Calculated properties

alpha-zinc diphosphide, Si-for-P substitution (Si_P), site 8b at 0.18 0.7 0.44 | DFT-HSE06 | (+1/0) charge transition level above the VBM 0.18 eV | (+1/0) charge transition level below the CBM 1.97 eV | (0/-1) charge transition level above the VBM 0.77 eV | (0/-1) charge transition level below the CBM 1.38 eV
Li3BS3 (lithium orthothioborate) (space group Pnma), H interstitial (H_i) | r2SCAN with HSE06 band edges | (+1/-1) charge transition level above the VBM 1.88 eV | (+1/-1) charge transition level below the CBM 2.25 eV